Calculated properties

Pb3S2Se (100) surface in Immm, #71, 10.5 Å film / optPBE-vdW / electron affinity (EA) 4.48 eV
YSeO3F (001) surface in P21/c, #14, 3.5 Å film / vdW-DF3-opt2 / electron affinity (EA) 2.74 eV